DFT results

RbOs2O6 β-pyrochlore by MACE-MPA-0 (machine-learned potential) => heat of formation -1.4 eV atom⁻¹